DFT results

* SiCl2F3I in Cmce: LDA electron effective mass 1.31 mₑ
* C32H22Br2O2 in P-1: r²SCAN+D3(BJ) (remark: doubtful) electron effective mass 3.10 mₑ
* ordered BaZnSe1.5S0.5 in P1: PBEsol electron effective mass 0.31 mₑ
* C6H2B2Cl2Se4 in P-1: r²SCAN+D3(BJ) electron effective mass 1.17 mₑ
* Mg2PbZnS4 in Pm: r2SCAN electron effective mass 0.50 mₑ
* Ca2TeF2 in P-3m1: LDA electron effective mass 0.53 mₑ
* Ga2GeO5 in C2/c: r2SCAN electron effective mass 0.27 mₑ
* MgCd5S4Te2 in P3m1: r2SCAN electron effective mass 0.14 mₑ
* alpha-SnSe in Pnma, under +3.38% shear between [010] and [001]: OFR2 electron effective mass 0.22 mₑ
* CsCdCoH6 in P312, pressurized to 9 GPa: r2SCAN electron effective mass 0.99 mₑ
* Mg2ZrGeO6 in R3: PBEsol electron effective mass 1.03 mₑ
* C2H6Hg in P21/c: r²SCAN+D3(BJ) (remark: doubtful) electron effective mass 1.19 mₑ
* La4PtO8 in Cmmm, at 3 GPa: r2SCAN electron effective mass 0.58 mₑ
* SnGeO4 in Cmmm, -2.4% biaxial strain in the (100) plane: PBEsol electron effective mass 0.22 mₑ
* C6H12N3OP in R3m: r2SCAN electron effective mass 1.05 mₑ
* KSrAs in P4/nmm, lattice fixed to that of KSrSb: LDA electron effective mass 0.18 mₑ
* GaAl5P4As2 in Cm: PBEsol (remark: doubtful) electron effective mass 0.23 mₑ
* Mg2SiS4 in P-3m1: PBEsol electron effective mass 0.32 mₑ
* As4N6O in Pnnm: HSE06 electron effective mass 0.34 mₑ
* RbGeBiI6 in P312: HSE06 electron effective mass 0.56 mₑ
* AlGaS3 in R3m: N12 electron effective mass 0.33 mₑ
* KNaMnCl6 in P312: HISS (remark: doubtful) electron effective mass 3.03 mₑ
* CuAlS2 in P63/mmc: PBEsol electron effective mass 0.36 mₑ [measured: CuAlS2 (I-42d): electron mass 0.12 m_e (single crystal, exciton reflectivity analysis)]
* Li2AgF3 in P-3m1: PBEsol electron effective mass 1.02 mₑ
* BaSr2AlO4F in I4/mcm, -0.8% (110) biaxial strain: HSE06 (remark: doubtful) electron effective mass 1.09 mₑ
* AuPF6 in C2/c: r2SCAN (remark: doubtful: it relaxed to a cell whose proportions differ from the given one's by over 8%) electron effective mass 0.83 mₑ
* SO2Cl2 in Fdd2, at 4 GPa: r²SCAN+D3(BJ) (remark: doubtful: it relaxed to a cell whose proportions differ from the given one's by over 8%) electron effective mass 1.63 mₑ
* wolframite-type MgWO4 in P2/c, ε_[100] = +0.75%, uniaxial: PBEsol electron effective mass 2.29 mₑ
* Na2ZnTiTe4 in I-4: PBEsol electron effective mass 0.64 mₑ
* V2MoO8 in Cmm2, ε_[100] = +0.75%, uniaxial: TASK electron effective mass 1.00 mₑ
* RbLaS2 in R-3m: r2SCAN electron effective mass 0.67 mₑ
* PF3 in Ama2, pressurized to 2 GPa: rev-vdW-DF2 (remark: doubtful) electron effective mass 2.45 mₑ